Crystal & Symmetry & System & Functional & Effective mass of electrons [m_e] \\
\hline
GeSi5 & P2/c & +3% biaxial strain in the (001) plane, other dimensions held & BEEF-vdW & 0.28 \\
wolframite-type MgWO4 & P2/c & -0.5% biaxial strain in the (001) plane & HSE06 & 2.31 \\
InAlN2 & Pca21 & on the lattice of GaAlN2 & LDA & 0.26 \\
orthorhombic Cd4SSe3 & Pmm2, No. 25 & - & HSE06 & 0.12 \\